| Formula | Space group | System | Theory | Remark | Result | experimental value |
|---|---|---|---|---|---|---|
| Pt5Ni | Cmmm | V_Ni^{0}, Ni-rich chemical potentials | DFT-r2SCAN | - | ΔEf 0.93 eV | - |
| InBiF8 | C2/m | - | HSE06+D3 | - | computed band-gap energy 5.11 eV | - |
| Mo4AlCu2Tl3O16 | I-42d | (1 0 1)-oriented surface, on: cation | r²SCAN+U | - | ΔE_ads(CO) at a metal/metalloid cation site -0.98 eV; ΔE_ads(H2O) at a metal/metalloid cation site -0.54 eV; ΔΔE_ads(CO − H2O) at a metal/metalloid ion site -0.44 eV | - |
| Ba3SiO6 | C2/c | - | DFT-r2SCAN | - | compression modulus 57 GPa | - |
| ordered Sr0.5Ca0.5O | R-3m | - | DD-r²SCANH with spin-orbit coupling | - | computed band-gap energy 6.28 eV | - |
| CsAsSe2 | P21/c | - | DFT-r2SCAN | - | mass density 4.29 g/cc; formation energy ΔEcp relative to the most competing phases -12 meV atom⁻¹; cohesion energy 2.91 eV atom⁻¹ | - |
| OsIr3Sb3Te2S3 | R3 | V_Sb^{0} | r²SCAN+rVV10 | - | vacancy-induced change in total magnetic moment 1 Bohr magnetons | - |
| Mg3S2O12Se | Cmcm | - | DFT-r2SCAN | - | formation energy -1.93 eV atom⁻¹ | - |
| Al2SrTe4 | I422 | - | DFT-HSE06 | - | computed band-gap energy 2.16 eV | - |
| CoCuAl2 | Fm-3m | interstitial H | DFT-r2SCAN | in a cell of 24 atoms | Eb of one added H atom -0.80 eV; excess volume of the cell with one added H atom over the pristine cell 2.5 Å³ | - |
| La8Bi7O32As | P2 | - | DFT-r2SCAN | - | magnetization M 0.00 μB per atom | - |
| Sr3Ge7Si5O27 | P1 | - | an optimally tuned hybrid (PBE-based) | - | optimally tuned αSR 28.7 %; position variance ⟨r²⟩ − ⟨r⟩² of the tuning Wannier function 0.87 Å² | - |
| Ga2O3 | C2/m | - | DFT-HSE06 | - | computed band-gap energy 2.70 eV | Ga2O3 (β, C2/m): band gap = 4.8 eV (298 K) |
| Sc3As2S | Immm | - | DFT-r2SCAN | - | volume per atom 19.6 Å^3/atom | - |
| PdCu47Ge6 | P1 | - | DFT-r2SCAN | - | magnetization M 0.00 μB per atom | - |
| Al2Sr4Sb2Se3 | R-3m | - | DFT-r2SCAN | - | computed band-gap energy 0.83 eV | - |
| reidite (ZrSiO4) | I41/a | - | DFT-HSE06 | - | computed minimum vertical gap between the valence and conduction bands 6.14 eV; mass density 5.19 g/cc; formation energy ΔEcp relative to the most competing phases 78 meV atom⁻¹ | density = 5.19 g/cm³ (scheelite type) |
| NaLiSnTe2 | Pnma | - | r²SCAN+rVV10 | - | mass density 4.71 g/cc; cohesion energy 2.98 eV atom⁻¹ | - |
| GaFe2Te | P63/mmc | - | DFT-PBEsol | - | mass density 5.90 g/cc; formation energy ΔEcp relative to the most competing phases 128 meV atom⁻¹; total density of states (TDOS) at EF 0.68 per eV per atom | - |
| Na3VO4 | Imma | - | r²SCAN, harmonic | - | minimum optical phonon frequency at q = 0 (r2SCAN, imaginary given as negative) 64 cm-1; ω_max(Γ) (r2SCAN, no LO-TO splitting) 848 cm-1; min. cell-doubling phonon freq. (r2SCAN, imaginary as negative) 38 cm-1; most negative vibrational frequency with the r2SCAN meta-GGA (0 if all frequencies are real) 0 cm-1; r²SCAN maximum phonon frequency ω_max 901 cm-1; ⟨ωph⟩ (r2SCAN) 341 cm-1 | - |
| Os4Mo5Ta7 | P-43m | - | DFT-r2SCAN | - | formation energy -0.38 eV atom⁻¹ | - |
| AlGaIn2P4 | I-4 | - | DFT-HSE06 | - | computed minimum vertical gap between the valence and conduction bands 2.33 eV | - |
| BiPb31Te32 | Pm-3m | - | r²SCAN+rVV10 | - | compression modulus 45 GPa | - |
| Ir3Ge7 | Im-3m | (1 1 1)-oriented surface | DFT-r2SCAN | - | E_surf 0.97 J/m2 | - |